Q: What does DFT (r2SCAN) give for Au₂BiTb₅ [I4/mcm, no. 140] (remark: 4f levels left out)?
A: The computed band gap with spin-orbit coupling is 0.00 eV.

Task: estimate the DFT (r2SCAN) result for SiPN3 [P21].
Answer: field gradient Vzz (Si) -4.44 ×10²¹ V/m², field gradient's asymmetry (Si) 0.48, field gradient Vzz (P) -5.70 ×10²¹ V/m² and field gradient's asymmetry (P) 0.23

Q: What does DFT (r2SCAN) give for Pd5Ag [Cmmm]?
A: The magnetisation is 0.12 T and the spin polarisation at Fermi level is -21 %.

Q: What does r2SCAN+U+rVV10 give for KMnSbI6 [P312]?
A: The field gradient Vzz (K) is -0.36 ×10²¹ V/m², the field gradient's asymmetry (K) is 0.00, the quadrupole coupling size (K) is 0.521 MHz, the highest NQR line (K) is 0.261 MHz, the field gradient Vzz (Mn) is -0.20 ×10²¹ V/m² and the field gradient's asymmetry (Mn) is 0.00.

Task: estimate the DFT (r2SCAN) result for NiScZr₂ [Cmcm, no. 63] (remark: metallic, and in good metals electrons carry most of the heat).
Answer: bulk over shear modulus 2.40, longitudinal sound speed 4.82 km/s, transverse sound speed 2.49 km/s, mean sound speed 2.79 km/s, Debye temperature 307 K and minimum lattice thermal conductivity 0.74 W/(m K)

Q: What does r2SCAN+rVV10 give for Ag₃AuBa₂Sb₄ [P4̄m2, no. 115]?
A: The nearest neighbours (Ag–Sb) is 2.72 Å, the nearest neighbours (Au–Sb) is 2.83 Å and the nearest neighbours (Ba–Sb) is 3.66 Å.

Task: estimate the r2SCAN+U result for Ca₂O₆SnV [P2₁/c, no. 14].
Answer: mean electron mass 6.30 m_e

Task: estimate the DFT (r2SCAN) result for Al₂CuPd [Fm3̄m, no. 225].
Answer: electrons per atom (filled shells, Pd 4d) 9.4, band centre from the Fermi level (filled shells, Pd 4d) -4.54 eV, electrons per atom (filled shells, Cu 3d) 9.7, band centre from the Fermi level (filled shells, Cu 3d) -4.10 eV, electrons per atom (filled shells, Al 3p) 2.4 and band centre from the Fermi level (filled shells, Al 3p) -4.49 eV

Task: estimate the r2SCAN+U shifted to the HSE06 gap result for Mn3FeSn2(PO4)6 [P1].
Answer: refractive index at 589 nm (at 56° from b) 0.99, refractive index at 589 nm (at 3° from a) 1.09 and refractive index at 589 nm (at 43° from c) 1.80

Task: estimate the DFT (r2SCAN) result for GaMg₂Zn [Amm2, no. 38].
Answer: plasma frequency 7.06 eV, rms Fermi velocity 11.4 ×10⁵ m/s, resistivity times mean free path 12.0 ×10⁻¹⁶ Ω m², lowest plasma frequency 4.93 eV, highest plasma frequency 8.85 eV and resistivity times mean free path along best axis 8.67 ×10⁻¹⁶ Ω m²

Q: What does r2SCAN+rVV10 give for AgH₄MoNS₄ [I4̄, no. 82]?
A: The hole mass (in the ab plane) is 6.8 m_e and the hole mass (along c) is 0.82 m_e.

Q: What does DFT (r2SCAN) give for ScRh4Si2 [Pnma] (remark: metallic, and in good metals electrons carry most of the heat)?
A: The bulk over shear modulus is 2.73, the longitudinal sound speed is 6.11 km/s, the transverse sound speed is 3.03 km/s, the mean sound speed is 3.40 km/s, the Debye temperature is 419 K and the minimum lattice thermal conductivity is 1.2 W/(m K).